β-Si₃N₄, +1% biaxial strain in the (0001) plane
functional: PBE
energy relative to the unstrained structure: 3.612 meV atom⁻¹
average in-plane stress (tensile positive): 5.372 GPa

TaWC2 (Fd-3m)
functional: PBEsol
calculated energy band gap: 0.0 eV

ScAlO₃ (R3̄c)
functional: r2SCAN
cell parameter a: 5.118 Å
c: 12.45 Å
calculated density: 4.230 g/cm3
average nearest-neighbour interatomic distance: 1.911 Å
shortest interatomic distance involving Al: 1.882 Å
observed: ScAlO3 (perovskite, Pnma): density 4.28 g/cm³

Ga₂NP (Cm)
functional: PBE+D3(BJ)
calculated energy band gap: 0.0 eV

TiTaNb₂N₄ (P4/mmm), at 3 GPa
functional: PBE
electronic DOS in a window of about ±0.2 eV centered on the Fermi energy: 0.460 states/eV per atom

rutile VO2 (P42/mnm)
functional: WC
electronic DOS in a window of about ±0.2 eV centered on the Fermi energy: 0.475 states/eV per atom
spin polarization near E_F: 95.18 %
maximum site-projected spin moment: 1.011 Bohr magnetons

Zn₃SeTe₂ (P3m1)
functional: Stillinger-Weber (force field)
stiffness matrix element C44: 25.24 GPa
Poisson's ratio (Voigt–Reuss–Hill average): 0.321
longitudinal sound speed in the polycrystalline material: 4.401 km/s
S-wave velocity of the polycrystalline material: 2.261 km/s
θ_D from elastic constants: 252.9 K

HgSbSe₂ (R3̄m)
functional: PBEsol
volume: 25 Å³ per atom

Ca₂ZrFeO₆ (Fm3̄m)
functional: SevenNet-l3i5 (machine-learned potential)
volume: 13 Å³ per atom

Hf2Zr3O10 (R-3m)
functional: TPSS
calculated energy band gap: 3.5 eV

Sr₂HfSiO₆ (P4/mmm), at 5 GPa
functional: BLYP
calculated direct band gap: 4.171 eV

RbKVF5 (C2/m)
functional: r2SCAN
magnetic moment: 0.0 μ_B/atom